Calculated properties

r2SCAN+rVV10 run on slab of GaN(0001) passivated with NH₂ on ¾ of its uppermost Ga atoms and NH₃ on the remaining ¼, after one-for-one replacement of NH₂ by Br to a coverage of 1.0 Br/nm², reaction NH2(surface) + 1/2 Br2(g) → Br(surface) + 1/2 N2(g) + H2(g), A = 1.05 nm² per surface cell (remark: not checked against measurements; the polar slab has an unscreened field) finished: ΔE_r averaged over coverage from 0 to this value = -0.81 eV
r2SCAN+rVV10 run on initially bare ZrN(100), after replacing 9.5 N per nm² by 3 F each, reaction N(surface) + 3/2 F2(g) → 3 F(surface) + 1/2 N2(g), 0.84 nm² cell (remark: not checked against measurements; a rebuilt layer, which a real surface needn't reach; its electronic state is in doubt) finished: ΔE_r averaged over coverage from 0 to this value = -11.49 eV
rev-vdW-DF2//r2SCAN+rVV10 run on restructured clean m-ZrO₂(001) after adsorption of 8.4 HCl molecules per nm², reaction HCl(g) → HCl(surface, split or whole), A = 1.07 nm² per surface cell (remark: not checked against measurements; a rebuilt layer, which a real surface needn't reach) finished: ΔE_r averaged over coverage from 0 to this value = -1.27 eV, average reaction energy from 5.6 per nm² to this coverage = -0.83 eV
RPA@PBEsol//r2SCAN+rVV10 run on initially bare rutile GeO2(110), after adsorbing 0.9 HF per nm², reaction HF(g) → HF(surface, split or whole), 1.07 nm² cell (remark: not checked against measurements; sensitive to the slab's thickness) finished: ΔE_r averaged over coverage from 0 to this value = -1.72 eV
rev-vdW-DF2//r2SCAN+rVV10 run on GaAs(110) slab, initially bare, with Cl surface coverage of 4.4 atoms per square nanometre, reaction 1/2 Cl2(g) → Cl(surface), A = 1.35 nm² per surface cell (remark: r2SCAN+rVV10 missed its lab check on metals; a rebuilt layer, which a real surface needn't reach) finished: average reaction energy from 3.0 per nm² to this coverage = -1.54 eV
rev-vdW-DF2//r2SCAN+rVV10 run on Pd(111) surface carrying 11.4 adsorbed oxygen atoms per nm², with no termination before adsorption, reaction H2O(g) → O(surface) + H2(g), A = 0.79 nm² per surface cell (remark: r2SCAN+rVV10 missed its lab check; a rebuilt layer, which a real surface needn't reach; its electronic state is in doubt; r2SCAN+rVV10's magnetism here may be an artefact) finished: ΔE_r averaged over coverage from 0 to this value = 1.51 eV
HSE06//r2SCAN+rVV10 run on O adsorbed at 1.6 per nm² on Cl-terminated Ge(111) (one Cl on each top Ge), reaction H2O(g) → O(surface) + H2(g), A = 1.25 nm² per surface cell (remark: r2SCAN+rVV10 missed its lab check on metals; a rebuilt layer, which a real surface needn't reach) finished: ΔE_r averaged over coverage from 0 to this value = 0.97 eV
RPBE//r2SCAN+rVV10 run on Si(111)–OH (one OH per topmost Si) after Cl substitution at 7.8 sites per nm², reaction OH(surface) + HCl(g) → Cl(surface) + H2O(g), A = 1.15 nm² per surface cell (remark: r2SCAN+rVV10 missed its lab check on metals) finished: ΔE_r averaged over coverage from 0 to this value = -0.08 eV, average reaction energy from 5.2 per nm² to this coverage = -0.03 eV
rev-vdW-DF2//r2SCAN+rVV10 run on restructured, hydroxylated h-La₂O₃(0001) surface bearing OH, after OH-to-Br exchange at 7.5 sites per nm², reaction OH(surface) + HBr(g) → Br(surface) + H2O(g), A = 1.20 nm² per surface cell (remark: not checked against measurements; a rebuilt layer, which a real surface needn't reach) finished: average reaction energy from 5.0 per nm² to this coverage = -0.50 eV
RPBE//r2SCAN+rVV10 run on bare rutile SnO₂(110) after adsorption of 4.7 H per nm², reaction H(g) → H(surface), A = 1.29 nm² per surface cell (remark: not checked against measurements; a rebuilt layer, which a real surface needn't reach; electrons probably enter the slab's conduction band, so it's sensitive to the cell and method; sensitive to the slab's thickness) finished: ΔE_r averaged over coverage from 0 to this value = -3.05 eV
HSE06//r2SCAN+rVV10 run on rearranged form of hydroxylated tetragonal SrTiO3(001), SrO-ended, with OH that bridge two Sr and lattice OH, after adsorbing 6.6 HCl per nm², reaction HCl(g) → HCl(surface, split or whole), 1.21 nm² cell (remark: not checked against measurements; a rebuilt layer, which a real surface needn't reach) finished: ΔE_r averaged over coverage from 0 to this value = -1.56 eV, average reaction energy from 5.0 per nm² to this coverage = -1.44 eV
r2SCAN+rVV10 run on fluorinated TiO₂(anatase)(001), 4.7 terminal F per nm², with 3.1 O per nm² replaced by 2 F each, reaction O(surface) + F2(g) → 2 F(surface) + 1/2 O2(g), A = 1.28 nm² per surface cell (remark: not checked against measurements; a rebuilt layer, which a real surface needn't reach) finished: ΔE_r averaged over coverage from 0 to this value = -4.67 eV
rev-vdW-DF2//r2SCAN+rVV10 run on initially bare Ru(10-10), after adsorbing 6.5 N per nm², reaction N(g) → N(surface), 0.92 nm² cell (remark: r2SCAN+rVV10 missed its lab check; r2SCAN+rVV10's magnetism here may be an artefact) finished: ΔE_r averaged over coverage from 0 to this value = -5.84 eV
(RPA+rSE)@PBEsol//r2SCAN+rVV10 run on initially bare α-Al2O3(1-102), after replacing 6.6 O per nm² by S, reaction O(surface) + H2S(g) → S(surface) + H2O(g), A = 1.22 nm² per surface cell (remark: not checked against measurements; a rebuilt layer, which a real surface needn't reach) finished: ΔE_r averaged over coverage from 0 to this value = 0.91 eV
r2SCAN+rVV10 run on Rh(111) surface carrying 1.3 adsorbed bromine atoms per nm², with no termination before adsorption, reaction 1/2 Br2(g) → Br(surface), A = 0.75 nm² per surface cell (remark: this method missed its lab check; its electronic state is in doubt; r2SCAN+rVV10's magnetism here may be an artefact) finished: ΔE_r averaged over coverage from 0 to this value = -2.42 eV
RPBE//r2SCAN+rVV10 run on Ta(110) surface carrying 4.3 adsorbed chlorine atoms per nm², with no termination before adsorption, reaction HCl(g) → Cl(surface) + 1/2 H2(g), A = 0.92 nm² per surface cell (remark: r2SCAN+rVV10 missed its lab check) finished: ΔE_r averaged over coverage from 0 to this value = -1.97 eV